First-principles data

Formula, Space group, Case, Theory, Remark, Result
La11Y5O24, C2, "(110) surface, ending in LaO2 over La3O4, from the bulk band edges", r2SCAN, -, valence band maximum below the vacuum level 4.2 eV
Ag2InGaTe4, I-4, "(101) surface, ending in Ag over Te and Ag, from the bulk band edges", HSE06, -, electron affinity χ 4.2 eV
huntite-type neodymium gallium borate, -, "F_O center, 9e site (0.85, 0, 0.5)", r²SCAN with HSE06 band edges, further charges may be stable; 4f levels left out, (+/-) defect level above the top of the valence band 5.12 eV; (+/-) defect level below the bottom of the conduction band 1.52 eV
AgCuZnSnSe4, I-4, "Cu vacancy, in the growth that favours it most", r²SCAN+rVV10 with HSE06 band edges, -, defect formation energy with EF halfway between the VBM and CBM 0.26 eV